DFT results

[r²SCAN] Co3Ge2Si (P-62m): crystal density = 7.37 g/cm3, E_hull (compound itself excluded from the hull) = 114 meV atom⁻¹, cohesive energy per atom = 4.55 eV per atom, density of states at the Fermi level = 0.27 per eV per atom
[vdW-DF3-opt2] Li4AgH3 (I4mm): crystal density = 2.82 g/cm3, E_hull (compound itself excluded from the hull) = 69 meV atom⁻¹, density of states at the Fermi level = 0.09 per eV per atom
[r2SCAN+rVV10] RbScS2 (R-3m): crystal density = 3.37 g/cm3, E_hull (compound itself excluded from the hull) = -60 meV atom⁻¹, cohesive energy per atom = 4.82 eV per atom
[r2SCAN+U] PbSb2O6-type manganese(II) antimonate: crystal density = 5.96 g/cm3
[r2SCAN+rVV10] LuHg2 (P6/mmm): crystal density = 14.30 g/cm3, E_hull (compound itself excluded from the hull) = 13 meV atom⁻¹, cohesive energy per atom = 2.44 eV per atom, density of states at the Fermi level = 0.49 per eV per atom
[r²SCAN] scandium sesquioxide (R-3c): crystal density = 3.92 g/cm3, E_hull (compound itself excluded from the hull) = 37 meV atom⁻¹, cohesive energy per atom = 7.14 eV per atom; vs experiment: Sc2O3 (Ia-3): density 3.864 g/cm³ (powder, given as specific gravity), cohesive energy 7.07 eV per atom (heats of formation)
[r²SCAN] WC-type rhenium monocarbide: crystal density = 16.49 g/cm3, cohesive energy per atom = 7.39 eV per atom, density of states at the Fermi level = 0.362 per eV per atom
[r2SCAN+D4] MoTeSe (P-3m1): crystal density = 7.20 g/cm3, E_hull (compound itself excluded from the hull) = 29 meV atom⁻¹